First-principles data

5-layer stack of WSe2 in AbA BcB CbC BcB CbC stacking, stacking sequence read from the bottom up, capital letters denote anions by optB86b-vdW (remark: not checked against measurements) → interlayer distance between the facing atomic planes of layers 1 and 2 from the bottom 3.198 Å, interlayer distance between the facing atomic planes of layers 2 and 3 from the bottom 3.189 Å, interlayer distance between the facing atomic planes of layers 3 and 4 from the bottom 3.190 Å, interlayer distance between the facing atomic planes of layers 4 and 5 from the bottom 3.189 Å